Simulation summary

[SevenNet-l3i5+D3(BJ) (machine-learned potential)] Na2La2Sn3O10 (I4/mmm): lowest q = 0 optical phonon frequency ν_opt (minus sign if imaginary) = -97.07 cm⁻¹
[PET-OMat-S (machine-learned potential)] NiIrSi (F-43m, no. 216): lowest q = 0 optical phonon frequency ν_opt (minus sign if imaginary) = 177.1 cm⁻¹